ordered In₂Se₀.₅S₂.₅ in Cm, no. 8
functional: r2SCAN+D3(BJ)-ATM
formation energy per atom: -0.79 eV/atom

TaCoIr₂ in I4̄m2, no. 119
functional: optB88-vdW
remark: doubtful: it includes the strain energy of another functional's geometry
formation energy per atom: -0.43 eV/atom

Zr₃S₅Se in Cm, no. 8
functional: rVV10
formation energy per atom: -1.64 eV/atom

ZrV₂TaN₄ in P2/m, no. 10
functional: r2SCAN+rVV10
remark: doubtful: it includes the strain energy of another functional's geometry
formation energy per atom: -1.41 eV/atom

KAsTe₂ in R3m, no. 160
functional: PET-OMAD-S (machine-learned potential)
formation energy per atom: -0.39 eV/atom

Mg₃Cd₃S₄Te₂ in P3m1, no. 156
functional: r2SCAN+SOC
formation energy per atom: -1.01 eV/atom

TiNbSb in I4/mmm
functional: rev-vdW-DF2
formation energy per atom: -0.32 eV/atom

MnFe₇N₂ in I4/mmm, no. 139
functional: PET-OMat-S (machine-learned potential)
remark: not the ground state
formation energy per atom: -0.07 eV/atom

Nb₄CuSn in I422, no. 97
functional: DFT-PBEsol
formation energy per atom: 0.05 eV/atom

ordered Cs₀.₇₅Rb₀.₂₅NaSe₀.₅Te₀.₅ in I4mm, no. 107
functional: DFT-PBEsol
formation energy per atom: -1.05 eV/atom

CaBiAsO6 in P312
functional: DFT-PBEsol
formation energy per atom: -1.61 eV/atom

ordered Mg₀.₂₅Zn₀.₇₅Se₀.₇₅Te₀.₂₅ in Cm, no. 8
functional: DFT-r2SCAN
formation energy per atom: -0.89 eV/atom